DFT results

We ran r2SCAN on BaP₁₀ (010) in Cmc2₁ and found that its surface formation energy is 0.29 J/m². We ran r2SCAN on ThMnCu₄ (110) in F4̄3m and found that its surface formation energy is 1.63 J/m².